Simulation summary

## sapphire (Al2O3), gallium-zinc pair (Ga_Al–Zn_Al), charge 0, spin 1/2, about C1 symmetry, nucleus: O with 4 Al at 1.87 to 2.01 Å, 2.52 Å from the atom with the most spin
HSE06 results
remark: HSE06, which gave the structure, may spread the hole too far
net p spin on the atom (in its PAW sphere): 0.096 electrons

## baddeleyite-type HfO2, silicon-tungsten pair (Si_Hf–W_Hf), charge -2, spin 1, about C1 symmetry, nucleus: O with 3 Hf at 2.07 to 2.12 Å, 3.84 Å from the atom with the most spin
HSE06 results
remark: may be spin-contaminated
net p spin on the atom (in its PAW sphere): -0.021 electrons

## periclase (MgO), fluorine-gallium pair (F_O–Ga_Mg), charge +1, spin 1/2, about C4v symmetry, nucleus: O with 1 Ga at 1.94 Å and 5 Mg at 2.15 Å, 1.94 Å from the atom with the most spin
HSE06 results
remark: this charge is never the stable one
net p spin on the atom (in its PAW sphere): 0.015 electrons

## hexagonal BN, carbon-vacancy pair (C_B–V_N), at the measured lattice, charge -1, spin 1/2, about C1 symmetry, nucleus: N with 2 B at 1.47 to 1.56 Å and 1 C at 1.60 Å, 1.6 Å from the atom with the most spin
HSE06 results
remark: this charge is never the stable one
net p spin on the atom (in its PAW sphere): 0.022 electrons

## monoclinic ZrO2 [P2_1/c, #14], silver at the zirconium position (Ag_Zr), charge -2, spin 1/2, about C1 symmetry, nucleus: O with 4 Zr at 2.12 to 2.28 Å, 4.49 Å from the atom with the most spin
HSE06 results
net p spin on the atom (in its PAW sphere): 0.009 electrons

## HfZrO4 [Pc, #7], cobalt at the hafnium position (Co_Hf), polar orthorhombic phase, Hf and Zr in alternate (001) planes, charge -3, spin 1, about C1 symmetry, nucleus: O with 1 Zr at 2.01 Å, 1 Hf at 2.04 Å and 1 Co at 2.07 Å, 2.07 Å from the atom with the most spin
HSE06 results
net p spin on the atom (in its PAW sphere): 0.006 electrons